DFT results

[DFT (r2SCAN)] In vacancy near the interface of Al2O3 on cation-terminated In0.5Ga0.5As(001), 9.3 Å into the In0.5Ga0.5As from interface 2, the lower cation-terminated (001) face of In0.5Ga0.5As against Al2O3, at a site bonded to 4 As (remark: one site in one model; a metastable level in HSE06; the defect moves or rebonds away from this site; the same calculation in HSE06 missed its lab check): E(+1/-1) − E_V, with E_V of In0.5Ga0.5As = 0.16 eV